Calculated properties

DFT-r2SCAN gives the (H_i–N_O) defect complex in m-HfO2 (charge 0, at a 3-fold site of O, C1 symmetry, atom: the defect's N, with 1 H, 3 Hf and 2 O as neighbours) a single-atom (Einstein) wavenumber (stiffest axis, with all other atoms held) of 904 cm-1, a single-atom (Einstein) wavenumber (middle axis, with all other atoms held) of 737 cm-1 and a single-atom (Einstein) wavenumber (softest axis, with all other atoms held) of 544 cm-1.